{"formula": "4H-SiC", "sg": "P63mc", "case": "Cl on C's site next to interstitial H, in its lowest form at each charge", "xc": "DD-r2SCAN", "remark": "not checked against measurements", "relaxation volume of the defect with charge +2, electron chemical potential at the VBM [Å³]": 13.1, "V_rel (q = +2, EF = CBM) [Å³]": 14.0, "sensitivity of the defect formation energy to biaxial tensile strain in the (001) plane, charge state +2, electron chemical potential at the VBM [meV/%]": -421, "strain derivative of the defect formation energy for uniaxial stress along [100] (tensile strain positive), charge state +2, EF at the VBM, minimum over defect orientations [meV/%]": -172, "formation energy change per unit tensile strain under [100] uniaxial stress, highest value over orientations, q = +2, EF at the valence band maximum [meV/%]": -160}
{"formula": "am-HfO₂ with 6.7 F per nm² of surface", "case": "ligand transfer F* + SiHCl(CH3)2 → Cl* + SiHF(CH3)2, which hands Cl to a top Hf atom (originally bonded to 5 F and 1 O), lateral cell area of 1.19 nm²", "xc": "RPBE//r2SCAN+rVV10", "remark": "r2SCAN+rVV10 missed its lab check on barriers; a higher saddle may lie on the way; one patch of a glass that a learned potential made; the barrier may be largely the molecule's release from another site; the surface is metastable, as it has a lower form", "energy barrier from the adsorbed state [eV]": 0.72, "ETS relative to the separated reactants [eV]": 0.87, "reverse activation energy from the adsorbed products [eV]": 0.59, "effective barrier including desorption, defined as the largest rise from any state to a later state [eV]": 0.87}
{"formula": "amorphous InGaZnO4", "case": "Ga atom (bonded to 4 O; 3.69 Å from the defect) at an O vacancy (charge +2; the missing O was bonded to 1 In, 1 Ga and 1 Zn; nearest metals Zn at 2.0 Å, Ga at 2.3 Å, In at 2.5 Å, Ga at 3.1 Å and Ga at 3.3 Å)", "xc": "HSE06 on r2SCAN geometries", "remark": "such values missed their lab check; a learned potential made the glass", "NQCC C_Q for Ga-71 [MHz]": -10.2}
{"formula": "a-Si₃N₄ with 4.3 NH₂/nm² and 4.3 NH/nm²", "case": "reaction [C4H10N]H* + Hf(NMe2)4 → [C4H10N]Hf(NMe2)3* + HNMe2 (Hf(NMe2)4 = tetrakis(dimethylamido)hafnium) at a full inhibitor layer of butylamine (bound by BuNH2 → C4H11N*; 1.7 per nm²), less one molecule per cell,, lateral cell area: 1.16 nm²", "xc": "r2SCAN+rVV10", "remark": "one patch of a glass that a learned potential made; the slab has a lower form", "d_short(H-N) of the reacting pairs at the TS [angstrom]": 1.30, "longer forming-or-breaking H-N distance at the TS [angstrom]": 1.32, "d_short(Hf-N) of the reacting pairs at the TS [angstrom]": 2.18, "longer forming-or-breaking Hf-N distance at the TS [angstrom]": 3.75}
{"formula": "bixbyite In₂O₃", "case": "calcium substitutional on indium (Ca_In), charge +1, spin 1, on the In site with 6 O at a mean 2.18 Å, about Ci symmetry, nucleus: Ca with 6 O at 2.28 to 2.37 Å, part of the defect, 2.37 Å from the atom with the most spin", "xc": "DD-PBE0 on HSE06 geometries", "remark": "a lower, rearranged state exists", "⁴³Ca quadrupolar coupling constant CQ [MHz]": -4.72, "N↑ − N↓ in the atom's Voronoi cell [electrons]": -0.006}
{"formula": "Si-doped, O-deficient polar orthorhombic Pca2_1 Hf₀.₅Zr₀.₅O₂ with Si on 6.25% of cation sites and uncompensated vacancies on 3.12% of O sites", "case": "fully relaxed, one Hf₁₅Zr₁₅Si₂O₆₂ SQS, uniform shift-across (SA) switching path through Pbcm, O passing through the cation planes", "xc": "DFT (LDA)", "remark": "not checked against measurements; the polar phase is strongly distorted", "polarisation switching barrier [meV per formula unit]": 181.3, "relative energy of the reversed state (initial state = 0, dopants not redistributed) [meV per formula unit]": 31.8, "c-axis spontaneous polarization, half the polarization change on switching [μC cm⁻²]": 77.0}
{"formula": "adsorbate-free (111) surface of CoSi₂ with Si/Co/Si as its top three atomic layers", "case": "N atom (in C6H18N3Sn; bonded to 2 C and Sn, and to Si of the surface; one of 2 alike) of reacted Sn(NMe2)4 (split into C6H18N3Sn (on Co and Si) and C2H6N (on Si)), coverage = 0.91/nm2", "xc": "RPBE ΔSCF on r2SCAN+rVV10 geometries", "remark": "not checked against measurements; other products may be lower", "N 1s binding energy shift with respect to N bound to 2 C and one Sn in gas-phase TDMASn after adding the work function of the adsorbate-free surface [eV]": 0.60}
{"formula": "CH₃C(C)CH₂* → CH₃C(C)CH* + H* on Mo(110)", "xc": "RPBE//rev-vdW-DF2", "remark": "not checked against measurements", "reaction energy with each species adsorbed separately [eV]": -0.47}
{"formula": "OH/H₂O-terminated AlN(0001) (3:1 ratio, all topmost Al sites occupied)", "case": "etch step *Al + *OH + HF(g) + H2O(g) → *Al-F + H2O(g) + H2O(g) (HF turning OH into H2O, with H2O as the proton's relay), periodic slab with a lateral area of 1.00 nm²", "xc": "transition-state theory on RPBE//r2SCAN+rVV10", "remark": "not checked against measurements; a lower path may exist; other bonds change too; the polar slab has an unscreened field; the products lie above the transition state; the surface is metastable, as it has a lower form", "log10 of the rate constant of crossing the barrier in s⁻¹ (from an intermediate, 25 °C)": -2.5, "log10 of the rate constant of crossing the barrier in s⁻¹ (from an intermediate, 250 °C)": 4.3, "log10 of the rate constant of crossing the barrier in s⁻¹ (from an intermediate, 600 °C)": 8.0}
{"formula": "monoclinic HfO₄Zr", "sg": "Pc", "case": "gallium–vacancy complex (Ga_Hf–V_O), ordered alloy, ground-state structure in each charge state", "xc": "DFT (r2SCAN)", "remark": "the supercell may bias an open shell's anisotropy; not checked against measurements", "minimum principal component of the elastic dipole tensor, charge state +2, Fermi level at the valence band maximum (positive for expansion) [eV]": -8.5, "second-largest principal value of the elastic dipole tensor Pij at q = +2 with the Fermi level at the valence band edge (positive sign for expansion) [eV]": -3.0, "largest principal elastic dipole component, q = +2, Fermi level referenced to and set at the VBM (positive sign for lattice dilation) [eV]": -0.6}
{"formula": "gas-phase reaction CH3CH2CH2CH2CH3 → CH3CH2CH2CH2 + CH3", "xc": "ωB97M(2)//PBE0-D3(BJ)", "remark": "not checked against measurements", "reaction enthalpy at 298 K [kJ mol⁻¹]": 379.5}
{"formula": "cubic O₃SrTi", "sg": "Pm3̄m", "case": "cobalt substitutional on titanium (Co_Ti), at the chemical-potential limit giving the lowest formation energy, Δμ(Co) = -1.92 eV, Δμ(Ti) = -8.87 eV (elemental references)", "xc": "r2SCAN with HSE06 band edges", "remark": "not converged with the cell's size; not checked against measurements", "defect formation energy of the -3 charge state for EF at the valence band edge [eV]": 7.33}
{"formula": "Al", "sg": "Fm-3m", "case": "Cu-F pair (Cu on Al's site and F off-centre on a vacant Al site), 108-site supercell, 2.40 Å apart, on lattice sites 2.82 Å apart, sharing no host neighbours, F beside 2 Al", "xc": "DFT (r2SCAN)", "remark": "this method missed its lab check on indium's pairs in Cu and Ag; may include binding to the vacancy beside F; may not be converged with the k-mesh", "binding energy (positive for attraction) [eV]": 0.113}
{"formula": "thermal ALD of Ir on Ir(111) from IrCl(CO)3, then O2, then CH3OH", "case": "doses: 10 Pa for 2 s then 100 Pa for 10 s then 100 Pa for 10 s, with 5 s purges", "xc": "a mean-field microkinetic model on optB88-vdW//rev-vdW-DF2 (worse than guessing on published processes)", "remark": "this model missed its lab check; the model has no sink for the precursor's carbon, so any that stays limits growth; no sign that the precursor is stable; near this end, may be a numerical spike; near this end, a gap in growth may be false, as a full layer can jam in the model", "upper temperature limit of the ALD window (scanned from 50 to 400 °C) [°C]": 225}
{"formula": "hexagonal Ir₃Zr₅", "sg": "P6₃/mcm", "case": "r2SCAN-relaxed structure", "xc": "LAK", "ballistic conductance per unit area across the (0001) plane [×10¹⁵ S/m²]": 0.510, "ballistic conductance per unit area across the (101̄0) plane [×10¹⁵ S/m²]": 0.290, "ballistic conductance per unit area across the (112̄0) plane [×10¹⁵ S/m²]": 0.290, "ballistic conductance per unit area across the (101̄1) plane [×10¹⁵ S/m²]": 0.468}
{"formula": "gas-phase dissociative ionization e⁻ + AlMe3(NHMe2) → AlMe3⁺ + HNMe2 + 2 e⁻", "xc": "B2GP-PLYP-D3(BJ)//ωB97X-D3(BJ)", "remark": "not checked against measurements", "Eth (thermochemical, 0 K) [eV]": 10.03}
{"formula": "Al(C₂H₅)₃ adsorbed on an aluminum-terminated Al₃Ti(110) slab precovered with 6.4 iodine atoms per nm²", "case": "simulation cell of 1.4 nm² in the surface plane", "xc": "optB88-vdW//rev-vdW-DF2", "remark": "the same calculation in rev-vdW-DF2 missed its lab check on clean surfaces", "adsorption energy E_ads (negative = bound) [eV]": -0.93}
{"formula": "the reaction CH3CH(CH3)N* → CH3C(CH3)N* + H* on Ni/Si-terminated NiSi(111)", "xc": "harmonic transition-state theory on r2SCAN+rVV10//rev-vdW-DF2", "remark": "the same calculation in rev-vdW-DF2 missed its lab check on barriers", "log10 kf(200 °C) in s⁻¹": 9.3, "log10 kf(300 °C) in s⁻¹": 9.9, "log10 kf(400 °C) in s⁻¹": 10.4, "log10 of the reverse rate coefficient in s⁻¹ per surface site at 300 °C, for unit coverages of the reacting species": 7.9}
{"formula": "α-quartz SiO2", "sg": "P3221", "case": "Fe on Si's site, charge -2, spin 2, about C2 symmetry, nucleus: Si with 4 O at 1.55 to 1.65 Å, 3.14 Å from the atom with the most spin, mean of 2 alike", "xc": "r2SCAN on HSE06 geometries", "N↑ − N↓ in the atom's Voronoi cell [electrons]": 0.009}
{"formula": "CsCl-type OsSi", "case": "r2SCAN-relaxed structure", "xc": "DFT (r2SCAN)", "product of bulk resistivity and electron mean free path, ρ₀λ, for constant mean free path [×10⁻¹⁶ Ω m²]": 16.1}
{"formula": "gas-phase dissociation Hacnac → CH3NHC(CH2)CHC(O)CH3 + H", "case": "parent molecule: 4-methylamino-3-penten-2-one", "xc": "CCSD(T)//ωB97X-D3(BJ)", "remark": "not checked against measurements", "bond strength (BDE, 0 K) [eV]": 3.88}
{"formula": "hexagonal MoP", "sg": "P6̄m2", "case": "suspended (101̄0)-oriented film, 1.12 nm in thickness,, P-terminated upper face, dissimilar lower face, 8 atomic layers, I ∥ [0001] at 300 K", "xc": "DFT (r2SCAN)", "remark": "not checked against measurements", "ballistic conductance divided by width (Gb/W) [G₀/nm]": 8.06, "area-normalized ballistic conductance [×10¹⁵ S/m²]": 0.557, "bulk-normalized ballistic conductance per area": 0.758, "electrical conductivity normalized to the bulk value for the same constant relaxation time": 0.417}
{"formula": "AsGa", "case": "oxygen substitutional on arsenic (O_As), off-centre O configuration, q = -1, n_def = 1 × 10^20 cm^-3, phonon–electron scattering omitted", "xc": "r2SCAN + T-matrix and Boltzmann transport", "remark": "this method missed its lab check on dopants that give free carriers; the defect's scattering is probably a little low; rough, as a distortion around the defect is nearly unstable", "phonon thermal conductivity at room temperature with defect-induced force-constant changes but no mass difference [W m-1 K-1]": 13.3}
{"formula": "the gas-phase reaction Pt(dmae)2 → Pt(dmae) + dmae", "case": "dmae: 2-dimethylaminoethoxo", "xc": "PBE0-D3(BJ)", "remark": "not checked against measurements", "BDE at 298 K [kJ mol⁻¹]": 490.5, "entropy of reaction at 298 K and 1 bar [J/(mol K)]": 255}
{"formula": "gaseous BH(NMe2)2", "xc": "PBE0-D3(BJ)", "dipole moment μ [D]": 1.07, "ε_HOMO [eV]": -5.86, "computed ΔE_HOMO-LUMO [eV]": 5.67, "E_ZPE [kJ mol⁻¹]": 472.2, "entropy at 298 K and standard pressure [J/(mol K)]": 385, "calculated harmonic wavenumber of the strongest IR absorption band [1/cm]": 1584}
{"formula": "bare (111)-oriented copper surface", "case": "surface Cu atom (bonded to 9 Cu, and to I of the adsorbate; level with the adsorbate-free surface's top heavy atom; one of 5 alike) beside reacted SiH2I2 (split into H2ISi (on Cu) and I (on Cu)), coverage = 1.14/nm2", "xc": "r2SCAN ΔSCF on r2SCAN+rVV10 geometries", "remark": "its lab check passed, but had no case like this; other products may be lower", "binding energy of the Cu 2p3/2 photoemission line (zero at the Fermi level, calibrated using one measured line) [eV]": 932.70, "Cu 2p3/2 binding energy shift relative to the substrate peak [eV]": -0.10, "ΔBE_initial(Cu 2p3/2) vs. substrate peak [eV]": -0.21, "final-state contribution to the Cu 2p3/2 core-level shift relative to the substrate peak [eV]": 0.11}
{"formula": "ferroelectric LiNbO₃", "case": "gallium substitutional on niobium (Ga_Nb)", "xc": "hybrid DFT (HSE06)", "remark": "the host's gap is unsure", "triple donor level (+3/+2) above Ev [eV]": 1.42, "triple donor level (+3/+2) below Ec [eV]": 3.81, "transition level (+2/−2) above Ev [eV]": 1.70, "transition level (+2/−2) below Ec [eV]": 3.53}
{"formula": "C₉₆H₅₄ model of a-C:H at 36 at% H", "case": "reaction C=C + H2O → C(OH)-CH of one molecule with one C=C bond, at one 1.37 Å bond picked for a low product, with the attacked C bonded to 1 H and 2 C, and the double bond's other C to 3 C at angles of 108° and 127° to the bond", "xc": "rev-vdW-DF2 on r2SCAN+rVV10 geometries", "remark": "not checked against measurements; the glass is a bond-switching model", "energy of the pre-reaction complex relative to the gas-phase molecule and the bare glass [eV]": -0.36}
{"formula": "interfacial Pd in the Cu(111)/Ti-TiN(111) coincidence interface (Ti-terminated TiN)", "case": "most compressed Cu site substituted (one solute per 0.66 nm²), 4:3 commensurate cells, misorientation 30°, TiN strains -2.4% and -2.4%", "xc": "DFT (r2SCAN)", "remark": "not checked against measurements; an idealized interface, with no sites tried inside the TiN", "dopant or impurity segregation energy, bulk Cu substitutional site as zero (negative if trapped) [eV]": 0.00}
{"formula": "breakup of the free negative ion Si(NiPr₂)⁻ into NiPr₂ and a singly charged silicon anion", "xc": "ωB97M-V//ωB97X-D3(BJ)", "remark": "not checked against measurements; a ground state's spin is unsure; more diffuse functions might bind the anion more", "D(0 K) [eV]": 2.65}
{"formula": "an antiparallel bilayer of CdI2-type ZnCl2 on H-MoTe2 in AbA BaC stacking", "case": "sites lettered from the bottom, anions in capitals, strained to a common lattice", "xc": "r2SCAN+rVV10", "remark": "not checked against measurements", "computed energy gap [eV]": 1.20}
{"formula": "N₂(ads) → 2 N(ads) on Ru(0001) with 11.8 preadsorbed F atoms per nm²", "case": "simulation cell of 1.02 nm² in the surface plane", "xc": "rev-vdW-DF2", "remark": "this method missed its lab check on clean surfaces' barriers", "intrinsic activation energy of the surface step, from the adsorbed reactant [eV]": 3.44, "reverse Ea relative to isolated adsorbed products [eV]": 3.45, "Ea,app (from the gas-phase reactant) [eV]": 3.04, "transition-state destabilization relative to the clean surface, both energies referenced to the gas (positive = less stable) [eV]": 2.35}